Simulation summary

hexagonal Ga2NiY6 (P-62m, no. 189) by r2SCAN -> free-carrier plasma frequency 2.64 eV, √⟨v_F²⟩ 3.28 ×10⁵ m/s, product of electrical resistivity ρ and carrier mean free path λ 26.3 ×10⁻¹⁶ Ω m², minimum plasma frequency 1.40 eV, largest principal plasma frequency 4.12 eV, figure of merit ρλ along the optimal transport axis 11.6 ×10⁻¹⁶ Ω m²
tetragonal C2FeMnSr (I-4m2, no. 119) by r2SCAN -> free-carrier plasma frequency 1.99 eV, √⟨v_F²⟩ 3.15 ×10⁵ m/s, product of electrical resistivity ρ and carrier mean free path λ 42.4 ×10⁻¹⁶ Ω m², minimum plasma frequency 1.30 eV, largest principal plasma frequency 2.26 eV, figure of merit ρλ along the optimal transport axis 33.6 ×10⁻¹⁶ Ω m²